First-principles data

Calculations on a surface Ir atom (bonded to 9 Ir, and to Cl of the adsorbate; level with the adsorbate-free surface's top heavy atom; one of 3 alike) beside reacted SiMe3Cl (split into C3H9Si (on Ir) and Cl (on Ir)) on bare Ir(111) surface (coverage = 0.98/nm2) with r2SCAN ΔSCF on r2SCAN+rVV10 geometries (remark: its lab check passed, but had no case like this; other products may be lower) yield an Ir 4f7/2 BE (vs. EF, one-point calibration to experiment) of 60.44 eV, an Ir 4f7/2 chemical shift referenced to the substrate's own Ir 4f7/2 line of -0.37 eV, an initial-state contribution to the substrate-referenced iridium 4f7/2 binding-energy shift of -0.36 eV and a final-state contribution to the Ir 4f7/2 core-level shift relative to the substrate peak of -0.01 eV.